Computed values

compound  symmetry  theory  ΔH$_f$ [eV atom⁻¹]
RbScTe2  P63/mmc  MACE-MPA-0+D3(BJ) (machine-learned potential)  -1.3